compound & case & method & remark & ΔE relative to the polar Pca2_1 film [meV per formula unit] \\
\hline
tetragonal HfO2 (P42/nmc) & -2% biaxial strain relative to the polar phase's (001) plane, lowest-energy orientation for this phase & DFT (PBEsol) & the same calculation in r2SCAN+rVV10 missed its lab check & 68.4 \\
antipolar orthorhombic (Pbca) ZrO2 doped with 3.12 cat.% Ba, charge-compensated by oxygen vacancies on 1.56% of the O sites & lattice-matched to the polar phase's (001) plane under +2% biaxial strain, own minimum-energy orientation, cation disorder from a single Zr31BaO63 SQS & DFT-LDA & not checked against measurements & -27.3 \\
orthorhombic Pca2₁ Hf0.5Zr0.5O2 & lattice-matched to the polar phase's (111) plane under +2% biaxial strain, own minimum-energy orientation, cation disorder from a single Hf16Zr16O64 SQS & r2SCAN+rVV10 & not checked against measurements & 0.0 \\
HfO2 + 6.25 at.% Ce (cation basis), orthorhombic Pbca, antipolar & lattice-matched to the polar phase's (111) plane under -3% biaxial strain, own minimum-energy orientation, cation disorder from a single Hf30Ce2O64 SQS & HSE06 on r2SCAN+rVV10 geometries & not checked against measurements & -11.8 \\